First-principles data

Si: silicon with 2 Si added, structure bbde5a
functional: PBEsol
energy from the start: -0.56 eV

HfO2: monoclinic HfO2 with 1 C and 2 N added, and 2 O removed, structure e86e50
functional: PBEsol
energy from the start: -3.02 eV